First-principles data

Compound; Space group; System; Functional; Remark; Near-Fermi-level density of states (DOS, window half-width ≈ 0.4 eV) [states/eV per atom]
V2InC; P63/mmc; under +1.5% of biaxial strain in the (0001) plane (on the ordered crystal's own axes); LAK; -; 0.678
Ag₃AsO₄; P4̄3n; -; revTPSS; -; 0.326
Nb2SSe3; P-6m2; neutral S-on-Se antisite (site 1 of 3), 36-atom cell; PBE+D3(BJ); doubtful; 0.714
C14 Mg2Y; P63/mmc; neutral Y-on-Mg antisite (site 1 of 2), 36-atom cell; PBEsol; -; 1.119